1. ZnCuYAs₂ (P3m1, no. 156): DFT-r2SCAN rms displacement at 298 K (Y, c) 0.090 Å, rms displacement at 298 K (Y, perpendicular to c) 0.085 Å, rms displacement at 298 K (Cu, c) 0.137 Å, rms displacement at 298 K (Cu, perpendicular to c) 0.111 Å, rms displacement at 298 K (Zn, c) 0.102 Å, rms displacement at 298 K (Zn, perpendicular to c) 0.110 Å
2. TaLi₃O₄ (P2/c, no. 13): DFT-r2SCAN rms displacement at 298 K (O, a) 0.079 Å, rms displacement at 298 K (O, b) 0.079 Å, rms displacement at 298 K (O, c) 0.078 Å
3. LiMnO₅P (P1̄, no. 2): r²SCAN+U rms displacement at 298 K (P, a) 0.056 Å, rms displacement at 298 K (P, b) 0.061 Å, rms displacement at 298 K (P, c) 0.062 Å, rms displacement at 298 K (O, a) 0.077 Å, rms displacement at 298 K (O, b) 0.083 Å, rms displacement at 298 K (O, c) 0.081 Å
4. Zr₂La₂O₅Se₂ (I4/mmm, no. 139): DFT-r2SCAN rms displacement at 298 K (La, c) 0.088 Å, rms displacement at 298 K (La, perpendicular to c) 0.067 Å, rms displacement at 298 K (Zr, c) 0.069 Å, rms displacement at 298 K (Zr, perpendicular to c) 0.061 Å, rms displacement at 298 K (O, c) 0.092 Å, rms displacement at 298 K (O, perpendicular to c) 0.093 Å
5. NiYbSi₂ (Cmcm, no. 63): DFT-r2SCAN rms displacement at 298 K (Si, a) 0.087 Å, rms displacement at 298 K (Si, b) 0.072 Å, rms displacement at 298 K (Si, c) 0.073 Å
6. La2Cu2O2TeS (P4mm): DFT-r2SCAN rms displacement at 298 K (La, c) 0.085 Å, rms displacement at 298 K (La, perpendicular to c) 0.075 Å, rms displacement at 298 K (Cu, c) 0.130 Å, rms displacement at 298 K (Cu, perpendicular to c) 0.170 Å, rms displacement at 298 K (O, c) 0.098 Å, rms displacement at 298 K (O, perpendicular to c) 0.080 Å
7. Sc₃YS₆ (P2₁/m, no. 11): DFT-r2SCAN rms displacement at 298 K (Y, a) 0.084 Å, rms displacement at 298 K (Y, b) 0.073 Å, rms displacement at 298 K (Y, c) 0.082 Å, rms displacement at 298 K (Sc, a) 0.093 Å, rms displacement at 298 K (Sc, b) 0.083 Å, rms displacement at 298 K (Sc, c) 0.088 Å
8. α-UNa₂O₄: DFT-r2SCAN rms displacement at 298 K (Na, a) 0.103 Å, rms displacement at 298 K (Na, b) 0.124 Å, rms displacement at 298 K (Na, c) 0.116 Å, rms displacement at 298 K (U, a) 0.082 Å, rms displacement at 298 K (U, b) 0.080 Å, rms displacement at 298 K (U, c) 0.053 Å